DFT results

* amorphous Ga-Zn oxide (Ga:Zn = 1:5), Zn atom (bonded to 5 O; to 4 O without the defect; 3.83 Å from the defect) at an O vacancy (charge +2; the missing O was bonded to 4 Zn; nearest metals Zn at 1.6 Å, Zn at 1.9 Å, Zn at 2.2 Å, Zn at 2.5 Å and Zn at 3.1 Å): r²SCAN (remark: not checked against measurements; a learned potential made the glass; includes a lasting rearrangement of the glass; without the cell's charged background, about 0.2 eV higher per unit of positive charge; with the core hole its sign may differ) Zn 1s BE shift (initial state only) vs. mean Zn BE of the defect-free film -0.10 eV, Zn 1s binding energy shift in the initial-state approximation, relative to the same atom without the defect 0.07 eV